DFT results

With RPBE, we obtain for Re grain boundary diffusion along the Σ9 (221)[1-10] symmetric tilt boundary in fcc Ir (remark: the same calculation in r2SCAN missed its lab check) an energy of the substitutional Re above the most stable state of Re there of 0.00 eV, an energy of the pair of substitutional Re and a vacancy on Ir sites above the most stable state of Re there of 1.29 eV and an energy of the Re interstitial or interstitialcy above the most stable state of Re there of 2.58 eV.